Q: What does transition-state theory on HSE06-D3(BJ)//r2SCAN+rVV10 give for the reaction benzotriazole → C6H4N3* + H* (by N-H scission) on a-HfO2 with an OH site density of 6.7 sites/nm² (at a gas pressure of 10 Pa, in a 1.19 nm² simulation cell) (remark: r2SCAN+rVV10 missed its lab check on sticking probabilities; one patch of a glass that a learned potential made)?
A: The Arrhenius activation energy referenced to the adsorbed state at 250 °C is 0.08 eV, the log10 k_fwd (k_fwd in s⁻¹, adsorbed reactant) at 250 °C is 11.9, the log10 of the rate constant of the reverse reaction in s⁻¹ at 250 °C is 12.9 and the log10 of the site-normalized forward reaction rate in s⁻¹ at 250 °C, treating the reaction as irreversible is 4.3.

Q: What does transition-state theory on optB88-vdW//r2SCAN+rVV10 give for the reaction O-H* + EtI → O-C2H5* + HI (EtI = iodoethane) on methylated amorphous SiO2 (a model of SiOCH), with 2.8 Si-CH3 and 1.4 OH per nm² (1.45 nm² cell, gas at 10 Pa) (remark: r2SCAN+rVV10 missed its lab check on sticking probabilities; one patch of a glass that a learned potential made; the slab may have a lower form)?
A: The Arrhenius activation energy referenced to the adsorbed state at 250 °C is 1.98 eV, the log10 k_fwd (k_fwd in s⁻¹, adsorbed reactant) at 250 °C is -6.1, the log10 of the rate constant of the reverse reaction in s⁻¹ at 250 °C is -1.5 and the log10 of the reaction probability per surface collision at 250 °C is -16.7.

Task: estimate the transition-state theory on r2SCAN+rVV10 result for the reaction [C4H9S]* + Ru(C6H6)(chd) → [C4H9S]Ru(C6H6)* + chd (Ru(C6H6)(chd) = (benzene)(1,3-cyclohexadiene)ruthenium) at a full inhibitor layer of butanethiol (bound by BuSH → C4H9S* + ½ H2; 5.7 per nm²) on bare (0001) face of ruthenium (at a gas pressure of 10 Pa, in a 1.57 nm² simulation cell) (remark: not checked against measurements; from a constrained structure, not a true saddle; with estimated vibrations).
Answer: Arrhenius activation energy referenced to the adsorbed state at 250 °C 6.79 eV, log10 of the forward prefactor in s⁻¹ at 250 °C, with the adsorbed state as the initial state 12.9, log10 k_fwd (k_fwd in s⁻¹, adsorbed reactant) at 250 °C -52.6 and log10 of the reaction probability per surface collision at 250 °C -66.2

Task: estimate the transition-state theory on r2SCAN+rVV10 result for the reaction MoCl5 → MoCl4* + Cl* at a full inhibitor layer of hexafluoroacetylacetone (enol) (bound by Hhfac + OH* → C5HO2F6* + H2O; 2.7 per nm²) on amorphous Al2O3 with 7.2 OH per nm² (1.11 nm² cell, gas at 10 Pa) (remark: not checked against measurements; an unconfirmed saddle; one patch of a glass that a learned potential made; the slab has a lower form; with estimated vibrations).
Answer: Arrhenius activation energy referenced to the adsorbed state at 400 °C 1.81 eV, log10 of the forward prefactor in s⁻¹ at 400 °C, with the adsorbed state as the initial state 10.3, log10 k_fwd (k_fwd in s⁻¹, adsorbed reactant) at 400 °C -3.2 and log10 of the site-normalized forward reaction rate in s⁻¹ at 400 °C, treating the reaction as irreversible -13.1